DFT results

CuAuO(SeO<sub>3</sub>) [No. 2] was studied in r2SCAN+rVV10, where its E<sub>form</sub> equals -0.57 eV per atom.
Zr<sub>2</sub>VAl<sub>3</sub> [No. 194] was studied in r²SCAN, where its E<sub>form</sub> equals -0.52 eV per atom.
HoGaBr<sub>6</sub> [No. 13] (non-spin-polarized) was studied in r2SCAN+rVV10, where its E<sub>form</sub> equals -1.43 eV per atom.
BaGa12O19 [P63mc] was studied in r²SCAN, where its E<sub>form</sub> equals -2.17 eV per atom.